crystal & system & theory & remark & mean Born effective charge of Al along a [e] & mean Born effective charge of Al along b [e] & mean Born effective charge of Al along c [e] & mean Born effective charge of Ti along a [e] & mean Born effective charge of Ti along b [e] & mean Born effective charge of Ti along c [e] \\
\hline
rutile TiO2 with 2 Al for Ti and 1 O vacancy in 8 formula units & lowest arrangement found, (101) film at -1% biaxial strain, space group P1, the ideal rutile cell's axes & PBEsol on r2SCAN+rVV10 geometries & not checked against measurements & 3.45 & 3.43 & 3.49 & 5.29 & 5.26 & 6.39 \\